Within r²SCAN, Pd<sub>4</sub>Pt<sub>5</sub> (Immm) is found to have a first-neighbor distance r(Pd–Pd) of 2.76 Å and a first-neighbor distance r(Pt–Pt) of 2.76 Å.
SrCoSi (P4/nmm) was studied in r2SCAN+rVV10, where its real part of the relative permittivity at 633 nm equals -1.8 and its imaginary relative permittivity (2nk) at 633 nm equals 9.5.
Within r²SCAN, CoPt<sub>3</sub>Ge<sub>4</sub> (Pm) is found to have a main component V<sub>zz</sub> of the EFG tensor at Co of -1.73 ×10²¹ V/m², an asymmetry parameter η of the Co EFG tensor of 0.91, a Co NQCC (absolute value) of 17.6 MHz and a highest ν<sub>NQR</sub>(Co) of 3.44 MHz.
Within r²SCAN, PdAg<sub>6</sub>Au<sub>12</sub> (R-3) is found to have a D(E<sub>F</sub>) of 0.28 per eV per atom.